DFT results

miguelromeroite (Mn5(HAsO4)2(AsO4)2·4H2O) / r2SCAN+U / heat of formation -1.5 eV/atom
BiSc2Se5 [C2/m] / r2SCAN+rVV10 / average volume per atom 26 Å³ per atom
FeInO3 [R3m] / HSE06 / maximum local magnetic moment 3.87 Bohr magnetons / magnetization 0.00 T / energy of the lowest non-ferromagnetic order relative to the ferromagnetic state -189 meV per magnetic atom
cesium ruthenate(VI) [Pnma] / HSE06 / calculated smallest direct gap 2.70 eV